{"formula": "monoclinic Cu₂NiSnS₄", "sg": "C2", "xc": "r²SCAN", "nearest neighbours (Ni–S) [Å]": 2.26, "nearest neighbours (Cu–S) [Å]": 2.28, "nearest neighbours (Sn–S) [Å]": 2.45}
{"formula": "GdPSe2S2", "sg": "P-1", "xc": "r2SCAN+rVV10", "nearest neighbours (P–S) [Å]": 2.00, "nearest neighbours (P–Se) [Å]": 2.22, "nearest neighbours (Gd–S) [Å]": 2.75}
{"formula": "NbMnFeAl", "sg": "F-43m", "xc": "r²SCAN", "nearest neighbours (Mn–Al) [Å]": 2.66, "nearest neighbours (Nb–Fe) [Å]": 2.66, "nearest neighbours (Nb–Mn) [Å]": 2.66}
{"formula": "Sr3Zn2Al4", "sg": "C2/m", "xc": "r²SCAN", "nearest neighbours (Zn–Al) [Å]": 2.63, "nearest neighbours (Sr–Al) [Å]": 3.27}
{"formula": "monoclinic Ba₃Zn₂Bi₄", "sg": "C2/m", "xc": "r2SCAN+rVV10", "nearest neighbours (Zn–Bi) [Å]": 2.86, "nearest neighbours (Ba–Bi) [Å]": 3.42}
{"formula": "tetragonal AuIn₂Se₄", "sg": "I4̄", "xc": "r2SCAN+rVV10", "nearest neighbours (Au–Se) [Å]": 2.57, "nearest neighbours (In–Se) [Å]": 2.61}
{"formula": "tetragonal Ba₅Ca₂Ta₃O₁₅", "sg": "I4/m", "xc": "r²SCAN", "nearest neighbours (Ta–O) [Å]": 1.91, "nearest neighbours (Ca–O) [Å]": 2.26, "nearest neighbours (Ba–O) [Å]": 2.79}
{"formula": "orthorhombic RbTb₂CuS₄", "sg": "Cmcm", "xc": "r²SCAN", "nearest neighbours (Cu–S) [Å]": 2.33, "nearest neighbours (Tb–S) [Å]": 2.71, "nearest neighbours (Rb–S) [Å]": 3.21}